First-principles data

Q: What does PBEsol+SOC give for Li₂VF₆ (P3̄1m, no. 162)?
A: The total magnetic moment per atom is 0.11 μB/atom.

Q: What does TM give for CoNiPt2 (P-6m2)?
A: The total magnetic moment per atom is 0.84 μB/atom.

Task: estimate the DFT (PBEsol) result for PtMnO₂ (R3̄m, no. 166).
Answer: total magnetic moment per atom 0.48 μB/atom

Q: What does PBEsol+SOC give for UIr₂Si₂ (P4/nmm, no. 129) (remark: not the ground state)?
A: The total magnetic moment per atom is 0.15 μB/atom.

Task: estimate the TM result for Ba₂RuCoO₆ (Fm3̄m, no. 225).
Answer: total magnetic moment per atom 0.61 μB/atom

Task: estimate the r2SCAN meta-GGA result for Ti₂TaMoCo₁₂ (Fmm2, no. 42) (under 2.5 GPa) (remark: doubtful).
Answer: total magnetic moment per atom 0.72 μB/atom

Task: estimate the rVV10 result for CuSnO₂ (C2/m, no. 12) ((010)-plane biaxial strain: -4.5%).
Answer: total magnetic moment per atom 0.00 μB/atom

Q: What does r²SCAN-L give for FeCo₄Cu₃ (Pmmm, no. 47) ((100)-plane biaxial strain: +1%)?
A: The total magnetic moment per atom is 1.19 μB/atom.